1. ZnGeN2 (R3m), Sb substituting for Ge, 1 in 7: PBEsol (remark: doubtful: the moment doesn't fit the electron count, so bands are partly filled on this k-mesh) total magnetic moment per cell 0.778 μ_B, largest local spin magnetic moment μ_spin 0.120 μ_B
2. mercury magnesium zinc selenide (HgMgZnSe3) (P1): PBEsol+D3(BJ) calculated bandgap energy 0.8 eV
3. Sn3S2Se3Te, 2D slab: PBE+D3(BJ) (remark: doubtful: the gap is so narrow that the bands may be crossed or inverted) calculated bandgap energy 0.1 eV
4. BaNbSbO6 (P312): MACE-MPA-0 (machine-learned potential) VRH shear modulus G 35.63 GPa, E_Hill 92.90 GPa, max. Γ phonon freq. (computed cell) 683.3 cm-1, Hill-averaged Poisson ratio 0.303, aggregate compressional wave velocity VP 5.023 km s⁻¹, aggregate shear-wave velocity VS 2.668 km s⁻¹
5. ordered In0.5Al1.5O3 (Cm), N substituting for O (N_O) (site 4 of 6), 8.33% N: PBEsol a-axis length 12.33 Å, lattice parameter b 3.043 Å, cell parameter along the c axis 5.866 Å, average of the 4 shortest interatomic distances from the doping site 2.054 Å, lattice volume change on a per-atom basis 1.153 %
6. A15 V3Ir, Fe substituting for Ir (Fe_Ir), 1 in 8: r2SCAN DOS within ~0.4 eV of EF 0.661 states/eV per atom
7. SrZnPF(100) surface (P4/nmm), 6.1 Å film: PBE ionization potential 3.8 eV
8. platinum nickel silicide (Pt3NiSi4) (P2_1/m), (010)-oriented surface, 3.5 Å film: MACE-MPA-0 (machine-learned potential) surface energy σ 1.2 J/m^2
9. YScNb2Se12, sheet: PBEsol (remark: doubtful) E_vac − EF 5.4 eV
10. Si3GeSn2 (P3m1): MACE-MPA-0 (machine-learned potential) (remark: without LO-TO splitting) top zone-centre optical mode 379 cm-1
11. CsGaS2-mC16 (C2/c), (001) surface, 8.3 Å film: PBE+D3 EA 2.5 eV
12. platinum palladium telluride (PtPdTe4) (P2_1/c), neutral Pd antisite on the Pt site (Pd_Pt), 24-atom cell, from the pure elements: rev-vdW-DF2 (remark: doubtful) defect formation enthalpy ΔHf -0.1 eV